Computed values

Calculations on random substitution of rhodium by nickel in RhAl (space group Pm$\bar{3}$m, No. 221) (11.8 per 100 lattice sites, or 24% of the Rh sites) with DFT-PBEsol yield a shortest Ni–Ni distance of 2.94 Å, a shortest Ni–Rh distance of 2.88 Å, a shortest Ni–Al distance of 2.47 Å, a shortest Rh–Rh distance of 2.90 Å, a shortest Rh–Al distance of 2.52 Å and a shortest Al–Al distance of 2.73 Å.